Computed values

According to DFT-HSE06, the (010) surface of Mg2Zn3SSe4 (Cm) (6.0 Å film) has a surface energy of 0.46 J/m².
At the HSE03 level, a (112̄0) slab of rhombohedral BaAu₃Si (R3m) (slab thickness = 6.8 Å) (remark: doubtful: it includes the strain energy of another functional's geometry) shows a surface energy of 0.77 J/m².
At the DFT-r2SCAN level, a (100) slab of orthorhombic Sr₂HgAsSb (Cmc2₁) (slab thickness = 6.9 Å) shows a surface energy of 0.65 J/m².
According to r2SCAN+D3(BJ)+SOC, a (110) slab of tetragonal HfTiCu (I4mm) (slab thickness = 6.4 Å) (remark: doubtful: it includes the strain energy of another functional's geometry) has a surface energy of 2.46 J/m².
According to EAM (force field), a (001) slab of tetragonal PtPd₄Cu₄ (I4/mmm) (slab thickness = 5.6 Å) has a surface energy of 1.72 J/m².
At the DFT-PBEsol level, a (010) slab of orthorhombic iron diantimonide (FeSb₂) (Pnnm) (slab thickness = 16.1 Å) (remark: doubtful) shows a surface energy of 1.28 J/m².
At the DFT-PBEsol level, a (110) slab of monoclinic CaMgAuIn (C2/m) (slab thickness = 4.1 Å) shows a surface energy of 0.90 J/m².
At the SOGGA level, the (100) surface of Co4Ni5 (I4/mmm) (3.7 Å film) (remark: doubtful: it includes the strain energy of another functional's geometry) shows a surface energy of 2.91 J/m².
According to DFT-PBEsol, a (110) slab of ζ-Fe2N-type CV₂ (slab thickness = 10.6 Å) has a surface energy of 3.42 J/m².
At the r2SCAN+SOC level, a (010) slab of orthorhombic Y₃Au₂Zn₃ (Cmcm) (slab thickness = 10.3 Å) (remark: doubtful: it includes the strain energy of another functional's geometry) shows a surface energy of 1.03 J/m².
According to HISS, a (100) slab of tetragonal Y₂InSn₂ (P4/mbm) (slab thickness = 7.7 Å) (remark: doubtful: it includes the strain energy of another functional's geometry) has a surface energy of 0.77 J/m².
According to DFT-r2SCAN, a (010) slab of monoclinic ordered GeSe₀.₅Te₀.₅ (Cm) (slab thickness = 6.1 Å) has a surface energy of 0.36 J/m².
According to PET-OMat-S (machine-learned potential), a (112̄0) slab of trigonal TaCo₂NiSi₅ (P3m1) (slab thickness = 7.6 Å) has a surface energy of 1.82 J/m².
At the DFT-PBEsol level, a (001) slab of orthorhombic SrIrIn₂ (Cmcm) (slab thickness = 12.1 Å) shows a surface energy of 1.00 J/m².
At the DFT (LDA) level, a (100) slab of monoclinic CoPt₃Ni₂ (C2/m) (slab thickness = 19.4 Å) (remark: doubtful: it includes the strain energy of another functional's geometry) shows a surface energy of 2.45 J/m².
At the EAM (force field) level, a (311) slab of L12 AuCu₃ (slab thickness = 5.6 Å) shows a surface energy of 1.57 J/m².
At the DFT-PBEsol level, a (100) slab of orthorhombic vanadium(III) oxyfluoride (VOF) (Pnma) (slab thickness = 10.5 Å) shows a surface energy of 0.74 J/m².
At the PET-OMAD-S (machine-learned potential) level, a (110) slab of ThSi2-type yttrium disilicide (I4₁/amd) (slab thickness = 8.3 Å) shows a surface energy of 0.87 J/m².
According to DFT-r2SCAN, a (101) slab of tetragonal TiFe₃Al₂ (P4/mmm) (slab thickness = 10.9 Å) (remark: doubtful: it includes the strain energy of another functional's geometry) has a surface energy of 2.26 J/m².
According to MS-B86bl, the (010) surface of Ag2HgGeSSe3 (Cm) (4.1 Å film) (remark: doubtful: it includes the strain energy of another functional's geometry) has a surface energy of 0.18 J/m².
According to DFT-PBEsol, a (010) slab of monoclinic PtSn₂ (P2₁/c) (slab thickness = 6.6 Å) has a surface energy of 0.90 J/m².
At the PET-OMat-S (machine-learned potential) level, a (101̄0) slab of rhombohedral potassium azide (KN₃) (R3̄m) (slab thickness = 10.7 Å) shows a surface energy of 0.31 J/m².
According to DFT-PBEsol, a (001) slab of monoclinic Zr₂RhAu₆ (C2/m) (slab thickness = 18.7 Å) has a surface energy of 1.72 J/m².
At the DFT (LDA) level, a (110) slab of monoclinic Hf₈C₂N₃ (C2/m) (slab thickness = 11.0 Å) (remark: doubtful: it includes the strain energy of another functional's geometry) shows a surface energy of 2.67 J/m².